According to PET-OMat-S (machine-learned potential), ZnPd3Cu4 in Im-3m, no. 229 has a heat of formation of -0.16 eV/atom.
According to DFT (PBEsol), Ti6As in P-31m has a heat of formation of -0.08 eV/atom.
According to PET-OMat-S (machine-learned potential), Hf2Ge in I4/mcm, no. 140 has a heat of formation of -0.64 eV/atom.
According to DFT (r2SCAN), MnHgSe2 in R-3m has a heat of formation of -0.51 eV/atom.